Simulation summary

When HgCl2 in Pnma is calculated with r2SCAN+rVV10, the absolute Raman efficiency of the dominant line at wavenumbers greater than 50 cm⁻¹ is 1185.3 10⁻⁹ per cm and steradian and the differential Raman cross-section per unit volume summed over all non-LO lines above 50 cm⁻¹ is 2297.6 10⁻⁹ per cm and steradian.